r²SCAN gives ScMgTi₂N [P4/mmm, no. 123] a field gradient Vzz (Sc) of -5.09 ×10²¹ V/m², a field gradient's asymmetry (Sc) of 0.02, a quadrupole coupling size (Sc) of 27.1 MHz, a highest NQR line (Sc) of 5.80 MHz, a field gradient Vzz (Mg) of -0.08 ×10²¹ V/m² and a field gradient's asymmetry (Mg) of 0.46. r²SCAN gives TiV₂ [P6₃/mmc, no. 194] a field gradient Vzz (Ti) of -0.26 ×10²¹ V/m², a field gradient's asymmetry (Ti) of 0.00, a quadrupole coupling size (Ti) of 1.57 MHz and a highest NQR line (Ti) of 0.337 MHz. r2SCAN+U+rVV10 gives RbMgNiCl₆ [C2, no. 5] a field gradient Vzz (Rb) of -4.00 ×10²¹ V/m², a field gradient's asymmetry (Rb) of 0.16, a quadrupole coupling size (Rb) of 12.9 MHz, a highest NQR line (Rb) of 6.48 MHz, a field gradient Vzz (Mg) of 0.66 ×10²¹ V/m² and a field gradient's asymmetry (Mg) of 0.83. r²SCAN predicts that Li₂Mg₂US₆ [C2/m, no. 12] has a field gradient Vzz (Li) of -0.029 ×10²¹ V/m², a field gradient's asymmetry (Li) of 0.01, a quadrupole coupling size (Li) of 0.028 MHz, a highest NQR line (Li) of 0.014 MHz, a field gradient Vzz (Mg) of 0.42 ×10²¹ V/m² and a field gradient's asymmetry (Mg) of 0.08. r²SCAN predicts that K4Tl3ScO8 [R-3m] has a field gradient Vzz (Tl) of 12.1 ×10²¹ V/m², a field gradient's asymmetry (Tl) of 0.15, a field gradient Vzz (Sc) of 2.11 ×10²¹ V/m², a field gradient's asymmetry (Sc) of 0.00, a quadrupole coupling size (Sc) of 11.2 MHz and a highest NQR line (Sc) of 2.40 MHz. r²SCAN gives Sc₈AuGa₂ [C2/m, no. 12] a field gradient Vzz (Ga) of 3.70 ×10²¹ V/m², a field gradient's asymmetry (Ga) of 0.71, a quadrupole coupling size (Ga) of 15.3 MHz and a highest NQR line (Ga) of 8.27 MHz. r2SCAN+rVV10 gives CsVS₂ [C2/c, no. 15] a field gradient Vzz (Cs) of -3.54 ×10²¹ V/m², a field gradient's asymmetry (Cs) of 0.80, a quadrupole coupling size (Cs) of 0.294 MHz, a highest NQR line (Cs) of 0.059 MHz, a field gradient Vzz (V) of -7.97 ×10²¹ V/m² and a field gradient's asymmetry (V) of 0.21. r²SCAN predicts that Pd₂CuGa₆ [P-3m1, no. 164] has a field gradient Vzz (Pd) of -2.53 ×10²¹ V/m², a field gradient's asymmetry (Pd) of 0.00, a quadrupole coupling size (Pd) of 40.4 MHz, a highest NQR line (Pd) of 12.1 MHz, a field gradient Vzz (Cu) of 0.85 ×10²¹ V/m² and a field gradient's asymmetry (Cu) of 0.00. r²SCAN predicts that BaNiCuZn [R3m, no. 160] has a field gradient Vzz (Zn) of 8.97 ×10²¹ V/m², a field gradient's asymmetry (Zn) of 0.00, a quadrupole coupling size (Zn) of 26.5 MHz and a highest NQR line (Zn) of 7.94 MHz. r²SCAN predicts that Na3Bi(AsO4)(BO3) [P21/m] has a field gradient Vzz (Bi) of -42.0 ×10²¹ V/m², a field gradient's asymmetry (Bi) of 0.25, a quadrupole coupling size (Bi) of 429 MHz, a highest NQR line (Bi) of 71.1 MHz, a field gradient Vzz (B) of 3.05 ×10²¹ V/m² and a field gradient's asymmetry (B) of 0.44. r2SCAN+rVV10 gives KGeBrF2 [P21/m] a field gradient Vzz (K) of 1.02 ×10²¹ V/m², a field gradient's asymmetry (K) of 0.57, a quadrupole coupling size (K) of 1.49 MHz, a highest NQR line (K) of 0.783 MHz, a field gradient Vzz (Ge) of -17.4 ×10²¹ V/m² and a field gradient's asymmetry (Ge) of 0.32. r2SCAN+rVV10 gives Ca₄Bi₂O [I4/mmm, no. 139] a field gradient Vzz (Bi) of -5.62 ×10²¹ V/m², a field gradient's asymmetry (Bi) of 0.00, a quadrupole coupling size (Bi) of 57.4 MHz, a highest NQR line (Bi) of 9.57 MHz, a field gradient Vzz (O) of 2.96 ×10²¹ V/m² and a field gradient's asymmetry (O) of 0.00. r2SCAN+U gives Ca₂MnNb₂O₈ [C2/c, no. 15] a field gradient Vzz (Ca) of 4.07 ×10²¹ V/m², a field gradient's asymmetry (Ca) of 0.73, a quadrupole coupling size (Ca) of 4.01 MHz, a highest NQR line (Ca) of 0.811 MHz, a field gradient Vzz (Mn) of -3.22 ×10²¹ V/m² and a field gradient's asymmetry (Mn) of 0.15. r²SCAN gives KSmP₄O₁₂ [C2/c, no. 15] a field gradient Vzz (K) of -1.20 ×10²¹ V/m², a field gradient's asymmetry (K) of 0.38, a quadrupole coupling size (K) of 1.75 MHz and a highest NQR line (K) of 0.894 MHz. r2SCAN+rVV10 predicts that RbNa₂Sn₂Br₇ [Imm2, no. 44] has a field gradient Vzz (Rb) of -0.49 ×10²¹ V/m², a field gradient's asymmetry (Rb) of 0.47, a quadrupole coupling size (Rb) of 1.58 MHz, a highest NQR line (Rb) of 0.817 MHz, a field gradient Vzz (Na) of 0.21 ×10²¹ V/m² and a field gradient's asymmetry (Na) of 0.34. r²SCAN predicts that NbCo [Cmcm] has a field gradient Vzz (Nb) of -2.08 ×10²¹ V/m², a field gradient's asymmetry (Nb) of 0.25, a quadrupole coupling size (Nb) of 16.1 MHz, a highest NQR line (Nb) of 2.67 MHz, a field gradient Vzz (Co) of 4.21 ×10²¹ V/m² and a field gradient's asymmetry (Co) of 0.63. r²SCAN predicts that TaW₆Mo [P4/mmm, no. 123] has a field gradient Vzz (Mo) of 0.26 ×10²¹ V/m², a field gradient's asymmetry (Mo) of 0.00, a quadrupole coupling size (Mo) of 0.141 MHz and a highest NQR line (Mo) of 0.042 MHz. r²SCAN gives BaCuO₂Cl [Cmcm, no. 63] a field gradient Vzz (Cl) of 0.114 ×10²¹ V/m², a field gradient's asymmetry (Cl) of 0.71, a quadrupole coupling size (Cl) of 0.226 MHz and a highest NQR line (Cl) of 0.122 MHz. r2SCAN+rVV10 gives RbLiLaBr₅ [C2/c, no. 15] a field gradient Vzz (Rb) of 4.17 ×10²¹ V/m², a field gradient's asymmetry (Rb) of 0.40, a quadrupole coupling size (Rb) of 13.5 MHz, a highest NQR line (Rb) of 6.91 MHz, a field gradient Vzz (Li) of -0.028 ×10²¹ V/m² and a field gradient's asymmetry (Li) of 0.88. r²SCAN predicts that Ba₂Mg₂CuP₃ [P6₃/mmc, no. 194] has a field gradient Vzz (Ba) of -7.07 ×10²¹ V/m², a field gradient's asymmetry (Ba) of 0.00, a quadrupole coupling size (Ba) of 40.3 MHz, a highest NQR line (Ba) of 20.2 MHz, a field gradient Vzz (Mg) of 0.26 ×10²¹ V/m² and a field gradient's asymmetry (Mg) of 0.00. r²SCAN predicts that La₂RuGa [P2₁/m, no. 11] has a field gradient Vzz (Ru) of -8.84 ×10²¹ V/m², a field gradient's asymmetry (Ru) of 0.73, a quadrupole coupling size (Ru) of 98.3 MHz, a highest NQR line (Ru) of 27.2 MHz, a field gradient Vzz (Ga) of -3.45 ×10²¹ V/m² and a field gradient's asymmetry (Ga) of 0.35. r²SCAN predicts that CaNiCuGa [R3m, no. 160] has a field gradient Vzz (Ca) of -3.62 ×10²¹ V/m², a field gradient's asymmetry (Ca) of 0.00, a quadrupole coupling size (Ca) of 3.57 MHz, a highest NQR line (Ca) of 0.765 MHz, a field gradient Vzz (Ni) of 4.12 ×10²¹ V/m² and a field gradient's asymmetry (Ni) of 0.00. r2SCAN+rVV10 predicts that C2H8NCl [P21/m] has a field gradient Vzz (N) of 1.72 ×10²¹ V/m², a field gradient's asymmetry (N) of 0.16, a quadrupole coupling size (N) of 0.851 MHz, a highest NQR line (N) of 0.672 MHz, a field gradient Vzz (Cl) of -2.99 ×10²¹ V/m² and a field gradient's asymmetry (Cl) of 0.51. r²SCAN gives Y₂InSn [P4/mmm, no. 123] a field gradient Vzz (Sn) of -16.8 ×10²¹ V/m² and a field gradient's asymmetry (Sn) of 0.00. r2SCAN+rVV10 predicts that KBiHgSe₃ [P2₁/m, no. 11] has a field gradient Vzz (K) of -0.33 ×10²¹ V/m², a field gradient's asymmetry (K) of 0.78, a quadrupole coupling size (K) of 0.480 MHz, a highest NQR line (K) of 0.263 MHz, a field gradient Vzz (Bi) of -16.9 ×10²¹ V/m² and a field gradient's asymmetry (Bi) of 0.03. r²SCAN gives KMn(CN)₃ [P2₁/c, no. 14] a field gradient Vzz (K) of -0.76 ×10²¹ V/m², a field gradient's asymmetry (K) of 0.54, a quadrupole coupling size (K) of 1.11 MHz and a highest NQR line (K) of 0.583 MHz. r²SCAN gives Cu4AgSn [F-43m] a field gradient Vzz (Cu) of -6.46 ×10²¹ V/m², a field gradient's asymmetry (Cu) of 0.00, a quadrupole coupling size (Cu) of 34.4 MHz, a highest NQR line (Cu) of 17.2 MHz, a field gradient Vzz (Ag) of 0.00 ×10²¹ V/m² and a field gradient Vzz (Sn) of 0.00 ×10²¹ V/m². r²SCAN predicts that CsAl₃P₆O₂₀ [Aea2, no. 41] has a field gradient Vzz (Cs) of 4.58 ×10²¹ V/m², a field gradient's asymmetry (Cs) of 0.48, a quadrupole coupling size (Cs) of 0.380 MHz and a highest NQR line (Cs) of 0.079 MHz. r²SCAN gives MgHf₅Zn₆ [Immm, no. 71] a field gradient Vzz (Mg) of -0.53 ×10²¹ V/m², a field gradient's asymmetry (Mg) of 0.44, a quadrupole coupling size (Mg) of 2.54 MHz and a highest NQR line (Mg) of 0.735 MHz. r²SCAN predicts that Y3MgAu2 [P4/mmm] has a field gradient Vzz (Mg) of 0.28 ×10²¹ V/m², a field gradient's asymmetry (Mg) of 0.00, a quadrupole coupling size (Mg) of 1.35 MHz and a highest NQR line (Mg) of 0.405 MHz. r²SCAN gives Ca₄SiSb [P4/mmm, no. 123] a field gradient Vzz (Ca) of -0.99 ×10²¹ V/m², a field gradient's asymmetry (Ca) of 0.51, a quadrupole coupling size (Ca) of 0.972 MHz, a highest NQR line (Ca) of 0.203 MHz, a field gradient Vzz (Si) of 0.33 ×10²¹ V/m² and a field gradient's asymmetry (Si) of 0.00. r²SCAN predicts that SrPt2Sb2 [P4/nmm] has a field gradient Vzz (Sr) of 0.53 ×10²¹ V/m², a field gradient's asymmetry (Sr) of 0.00, a quadrupole coupling size (Sr) of 3.90 MHz and a highest NQR line (Sr) of 0.650 MHz.